DFT results

r2SCAN run on CaBiO3 [R3, #146], Na_Ca center (site 2 of 2), 25% Na doping finished: calculated ε(lowest unoccupied) − ε(highest occupied) = 0.146 eV
MS0 run on Hf5In3 [P63/mcm], Ta substituting for Hf (8-fold site), 1 in 20 (remark: doubtful: it includes the strain energy of another functional's geometry) finished: energy of substitution = 0.4 eV
r2SCAN run on NaAgF2 [R-3m, #166], Hg_Na center, substituted fraction x = 1/7 finished: a = 3.282 Å, c lattice constant = 19.98 Å, doped-site bond distance d_avg, averaged over the 6 nearest neighbours = 2.434 Å, volume change per atom = 3.837 %
HSE06 run on Mg2MnCl6, Mn_Mg^0 center in a sheet, supercell size: 27 atoms finished: thickness d from the bottommost to the topmost atom = 2.771 Å, average outward displacement of the defect's nearest neighbors = 0.033 Å, maximum host-atom displacement Δr_max = 0.034 Å
r2SCAN run on Pt2AuCu5 [I4/mmm], neutral Pt vacancy, 32-atom cell finished: average outward displacement of the defect's nearest neighbors = -0.043 Å, maximum host-atom displacement Δr_max = 0.105 Å
r²SCAN+SOC run on Ca4Ag3Ge [R-3m, #166], V_Ag^0 center (next to 6 Ag and 8 Ca), supercell size: 32 atoms finished: DOS near E_F (about ±0.4 eV) = 0.405 states/eV per atom
HSE06 run on Si2SO3 [C2, #5] finished: cell volume per atom = 17 Å³/atom
MACE-MPA-0 (machine-learned potential) run on Fe3As [Pm-3m] finished: arithmetic mean of the Voigt and Reuss shear moduli = 37.32 GPa, E_VRH = 101.8 GPa, C11 = 141.1 GPa, C12 = 117.4 GPa, C44 = 76.47 GPa, Poisson's ratio from the Hill-averaged bulk and shear moduli = 0.364
HISS run on SrSbS2I [P2_1/m, #11], (0 1 0)-oriented surface, t_film = 13.1 Å finished: calculated bandgap = 2.8 eV
r2SCAN run on Bi2TaNbO8 [P2] finished: E_f = -2.4 eV atom⁻¹
vdW-DF2 run on Heusler TiCo2Si, (1 1 0)-oriented surface, t_film = 8.0 Å finished: DOS near E_F (about ±0.2 eV) = 0.719 states/eV per atom, degree of spin polarisation around E_F = 2.89 %, maximum atom-resolved spin moment = 0.583 Bohr magnetons
r2SCAN run on TiAuZnGa [Pmmm, #47], V_Au^0 center, relative to the pure elements, supercell of 32 atoms finished: formation energy = 1.7 eV